Computed values

formula  space group  system  method  remark  surface formation energy [J/m2]
hexagonal hafnium diboride(11-20) surface  -  film 4.7 angstroms in thickness  PET-OMAD-S (machine-learned potential)  -  3.47
Na3VO4  I-42m  (100) surface, 12.5 Å film  LDA  doubtful: it includes the strain energy of another functional's geometry  0.92
TiMoCo2Si2(1 0 0) surface  Pmn21  film 7.2 angstroms in thickness  GGA-PBE  -  2.89
HfZrNbN3(0 1 0) surface  Imm2  film 4.5 angstroms in thickness  r²SCAN  -  1.52